Simulation summary

At the TPSSh level, Al2As5GaIn2 [I-4m2] (lattice fixed to that of In2GaAl2P5) shows a calculated smallest direct gap of 1.745 eV. According to PBEsol, CdSnSSe [R-3m] (on the lattice of PbSnSSe) has a lowest optical phonon at the zone centre (negative if imaginary) of -72.23 cm⁻¹. According to r²SCAN+rVV10+SOC, LaY2Tl3Se6 [C2/m] (remark: doubtful: it includes the strain energy of another functional's geometry) has a formation energy of -1.58 eV per atom. According to PBEsol, Au3GaSr2 [Pmm2] has a density of states within about 0.4 eV of the Fermi level of 0.517 states/eV per atom. According to HISS, C2Ga2TaV3 [P3m1] has a volume of 12.1 Å³ per atom. At the PBEsol level, NiAuTe [P4/nmm] shows a volume of 18.0 Å³ per atom. According to HSEsol, alpha-GeTe [R3m] (+1.8% shear strain between [11-20] and [1-100]) has a calculated smallest direct gap of 1.074 eV. At the r²SCAN level, GaMgSe2Te2Tl [C2] shows a lowest optical phonon at the zone centre (negative if imaginary) of 50.75 cm⁻¹.